Computed values

CuHSe (Ama2) by optB88-vdW → calculated E_gap 0.6 eV
4H hexagonal Ag, +1.5% shear, axes [11̄00] and [112̄0] by BEEF-vdW → calculated E_gap 0.0 eV [lab value: unstrained Ag (Fm-3m): band gap 0 eV (a metal, no gap)]